{"compound": "Ta-Nb compound Ta11Nb", "space_group": "Cmmm, #65", "system": "(010)-oriented surface, 7.0 Å thick layer", "method": "r2SCAN+SOC", "density of states N(E) averaged over approximately E_F ± 0.2 eV [states/eV per atom]": 1.339}
{"compound": "zirconium rhodium copper silicide ZrRhCuSi2", "space_group": "I-4m2, #119", "system": "(100)-oriented surface, 7.5 Å thick layer", "method": "HISS", "density of states N(E) averaged over approximately E_F ± 0.2 eV [states/eV per atom]": 0.497}
{"compound": "Ta-W compound TaW6", "space_group": "I4/mmm, #139", "system": "(100)-oriented surface, 4.8 Å thick layer", "method": "HSE03", "density of states N(E) averaged over approximately E_F ± 0.2 eV [states/eV per atom]": 0.923}
{"compound": "4H-silver(10-11) surface", "system": "9.0 Å thick layer", "method": "HSE06", "density of states N(E) averaged over approximately E_F ± 0.2 eV [states/eV per atom]": 0.262}
{"compound": "scandium hafnium phosphide ScHfP2", "space_group": "I41/amd, #141", "method": "optB86b-vdW", "density of states N(E) averaged over approximately E_F ± 0.2 eV [states/eV per atom]": 0.342}
{"compound": "V-Ni compound VNi", "space_group": "P4/nmm, #129", "system": "(101)-oriented surface, 10.3 Å thick layer", "method": "r²SCAN", "density of states N(E) averaged over approximately E_F ± 0.2 eV [states/eV per atom]": 1.065}
{"compound": "Rh-Ni compound Rh5Ni4", "space_group": "I4/mmm, #139", "system": "(101)-oriented surface, 9.9 Å thick layer", "method": "HSE06", "density of states N(E) averaged over approximately E_F ± 0.2 eV [states/eV per atom]": 0.367, "spin polarisation in the vicinity of the Fermi level [%]": -30.35, "highest spin magnetic moment among all atomic sites [Bohr magnetons]": 1.267}
{"compound": "Fe-Pt compound FePt3", "space_group": "P63/mmc, #194", "system": "(0001)-oriented surface, 8.9 Å thick layer", "method": "PBEsol", "remark": "doubtful", "density of states N(E) averaged over approximately E_F ± 0.2 eV [states/eV per atom]": 1.152, "spin polarisation in the vicinity of the Fermi level [%]": -17.37}
{"compound": "Ir-Co-Pt compound Ir2CoPt", "space_group": "P4mm, #99", "system": "(110)-oriented surface, 7.6 Å thick layer", "method": "vdW-DF2", "density of states N(E) averaged over approximately E_F ± 0.2 eV [states/eV per atom]": 1.558, "spin polarisation in the vicinity of the Fermi level [%]": -11.97, "highest spin magnetic moment among all atomic sites [Bohr magnetons]": 1.468}
{"compound": "TiV2C2", "space_group": "R-3m", "system": "(11-20) surface, 5.9 Å film", "method": "r2SCAN+D3(BJ)", "density of states N(E) averaged over approximately E_F ± 0.2 eV [states/eV per atom]": 0.557}
{"compound": "Mg2Au2Ag", "space_group": "P4/mbm", "method": "HSE06", "density of states N(E) averaged over approximately E_F ± 0.2 eV [states/eV per atom]": 0.278}
{"compound": "copper peroxide (CuO2)", "space_group": "R-3m, #166", "system": "two-dimensional crystal, 2 layers thick", "method": "rev-vdW-DF2", "density of states N(E) averaged over approximately E_F ± 0.2 eV [states/eV per atom]": 1.210}
{"compound": "barium cobalt germanide BaCo2Ge2", "space_group": "I4/mmm, #139", "system": "(100)-oriented surface, 7.9 Å thick layer", "method": "r²SCAN", "density of states N(E) averaged over approximately E_F ± 0.2 eV [states/eV per atom]": 0.706}
{"compound": "Cu2Zn3", "space_group": "Fdd2", "system": "(100) surface, 8.7 Å film", "method": "vdW-DF-cx", "density of states N(E) averaged over approximately E_F ± 0.2 eV [states/eV per atom]": 0.315}
{"compound": "Y5PtAu4", "space_group": "P4/mmm", "system": "(101) surface, 3.5 Å film", "method": "PBEsol", "density of states N(E) averaged over approximately E_F ± 0.2 eV [states/eV per atom]": 1.359}
{"compound": "Ag8As", "space_group": "I4/mmm", "system": "(100) surface, 4.3 Å film", "method": "HSE06", "remark": "doubtful", "density of states N(E) averaged over approximately E_F ± 0.2 eV [states/eV per atom]": 0.358}
{"compound": "Rh-Pd-In compound RhPd2In6", "space_group": "P-3m1, #164", "system": "(11-20)-oriented surface, 4.5 Å thick layer", "method": "r²SCAN", "remark": "doubtful", "density of states N(E) averaged over approximately E_F ± 0.2 eV [states/eV per atom]": 0.593}
{"compound": "Hf-Mn-Pd compound Hf3Mn2Pd", "space_group": "P4/mmm, #123", "method": "r2SCAN-L", "density of states N(E) averaged over approximately E_F ± 0.2 eV [states/eV per atom]": 0.470}
{"compound": "V-Ru-Ag compound VRuAg2", "space_group": "P4/nmm, #129", "system": "(100)-oriented surface, 8.8 Å thick layer", "method": "HSE06", "density of states N(E) averaged over approximately E_F ± 0.2 eV [states/eV per atom]": 0.365}
{"compound": "barium palladium aluminum silicide BaPdAlSi2", "space_group": "I-4m2, #119", "system": "(100)-oriented surface, 8.6 Å thick layer", "method": "PBEsol", "density of states N(E) averaged over approximately E_F ± 0.2 eV [states/eV per atom]": 0.411}
{"compound": "scandium monotelluride (ScTe)", "space_group": "P4/nmm, #129", "system": "(110)-oriented surface, 14.1 Å thick layer", "method": "HSE06", "density of states N(E) averaged over approximately E_F ± 0.2 eV [states/eV per atom]": 0.362}
{"compound": "Ta-Ni compound TaNi5", "space_group": "Cmmm, #65", "system": "(100)-oriented surface, 5.4 Å thick layer", "method": "HSE06", "density of states N(E) averaged over approximately E_F ± 0.2 eV [states/eV per atom]": 0.621}
{"compound": "Zr-Zn-In compound Zr2ZnIn", "space_group": "Pmmm, #47", "system": "(110)-oriented surface, 9.9 Å thick layer", "method": "PBEsol", "density of states N(E) averaged over approximately E_F ± 0.2 eV [states/eV per atom]": 0.955}
{"compound": "La2Au6Al", "space_group": "P-3m1", "method": "PBEsol", "density of states N(E) averaged over approximately E_F ± 0.2 eV [states/eV per atom]": 0.445, "Hill-averaged shear modulus G_H [GPa]": 24.70, "E_VRH [GPa]": 68.81, "C11 [GPa]": 132.1, "C12 [GPa]": 80.82, "C13 [GPa]": 100.2}